Simulation summary

rock-salt VC in Fm3̄m, no. 225, tantalum on the vanadium site, site fraction 1/16 / LAK / density of states within about 0.4 eV of the Fermi level: 0.512 states/eV per atom
NbMoSe4, Ga substituting for Nb in a sheet, 25% Ga / SCAN / density of states within about 0.4 eV of the Fermi level: 0.382 states/eV per atom
Li in Fm3̄m, no. 225, neutral interstitial boron, periodic cell with 36 atoms / PW91 / density of states within about 0.4 eV of the Fermi level: 0.462 states/eV per atom
Si₂CGe in P3m1, no. 156 / PBEsol / density of states within about 0.4 eV of the Fermi level: 0.224 states/eV per atom
Ag / SCC-DFTB (tight binding) (remark: doubtful: the k-mesh, or the interpolation on it, may be too coarse) / density of states within about 0.4 eV of the Fermi level: 0.362 states/eV per atom
B2 RuAl in Pm-3m / r2SCAN+SOC / density of states within about 0.4 eV of the Fermi level: 0.703 states/eV per atom
SnW₂MoS₈ in P3m1, no. 156, neutral antisite sulfur on the tungsten sublattice (site 1 of 2), periodic cell with 36 atoms / PBE+D3(BJ) / density of states within about 0.4 eV of the Fermi level: 0.143 states/eV per atom
AuCu3-type YIn₃ / WC (remark: doubtful) / density of states within about 0.4 eV of the Fermi level: 0.389 states/eV per atom
Ti₃VO₈ in Cmmm, no. 65, neutral vacant oxygen site (site 2 of 3), periodic cell with 24 atoms / PBEsol (remark: doubtful) / density of states within about 0.4 eV of the Fermi level: 0.410 states/eV per atom
ordered Hf₀.₂₅Zr₀.₂₅Ti₀.₅N in Pmmm, no. 47 / PBE / density of states within about 0.4 eV of the Fermi level: 0.408 states/eV per atom
SnSTe in P3m1, no. 156, gallium on the tin site (site 2 of 4), 8.33% Ga-doped / LDA / density of states within about 0.4 eV of the Fermi level: 0.325 states/eV per atom
Pd₃Ru in P6₃/mmc, no. 194 / revTPSS / density of states within about 0.4 eV of the Fermi level: 1.316 states/eV per atom / spin polarisation near the Fermi level: 0.32 % / largest spin moment on one atom: 1.317 μB
CuGa2SiN4 in P-6m2, neutral N vacancy (next to 3 Cu), 32-atom cell / PBE (remark: doubtful: the cell isn't fully relaxed) / density of states within about 0.4 eV of the Fermi level: 0.297 states/eV per atom
D022 TiAl3 in I4/mmm / r2SCAN / density of states within about 0.4 eV of the Fermi level: 0.410 states/eV per atom
Si₇C₃Ge₄ in R3m, no. 160, phosphorus on the germanium site (next to 4 Si), 8.33% P-doped / PBEsol / density of states within about 0.4 eV of the Fermi level: 0.158 states/eV per atom
SrSi₂ in P3̄m1, no. 164, arsenic on the silicon site, site fraction 1/18 / PBEsol / density of states within about 0.4 eV of the Fermi level: 0.267 states/eV per atom
AlB2-type NbB2 in P6/mmm, C substituting for B, under +1.2% of biaxial strain in the (0001) plane, 25% C / PBEsol / density of states within about 0.4 eV of the Fermi level: 0.401 states/eV per atom
TiCoNi₂Si₂ in Pmc2₁, no. 26 / LDA / density of states within about 0.4 eV of the Fermi level: 0.783 states/eV per atom / shear modulus (Hill average): 57.75 GPa / Young's modulus (Hill average): 158.5 GPa
FeCoSi₄ in R3̄m, no. 166, neutral vacant iron site, periodic cell with 24 atoms / PBE / density of states within about 0.4 eV of the Fermi level: 0.490 states/eV per atom
YCI in C2/m, no. 12, neutral interstitial carbon, periodic cell with 24 atoms / r2SCAN+rVV10 / density of states within about 0.4 eV of the Fermi level: 0.141 states/eV per atom
ordered Zr₀.₅Ti₀.₅TeSe, freestanding sheet / LDA / density of states within about 0.4 eV of the Fermi level: 0.356 states/eV per atom
ordered GaSb₀.₇₅As₀.₂₅ in P4̄3m, no. 215 / PBE / density of states within about 0.4 eV of the Fermi level: 0.045 states/eV per atom / shear modulus (Hill average): 30.98 GPa / Young's modulus (Hill average): 76.56 GPa / energy of mixing from GaSb and GaAs in the F-43m structure: 21.00 meV/atom / Poisson's ratio (Hill average): 0.235 / Vickers hardness (empirical estimate): 4.678 GPa
In₂GaN₂As in C2, no. 5 / r2SCAN / density of states within about 0.4 eV of the Fermi level: 0.140 states/eV per atom
NbWSe4 in P-6m2, neutral Nb vacancy, 24-atom cell / rVV10 / density of states within about 0.4 eV of the Fermi level: 0.295 states/eV per atom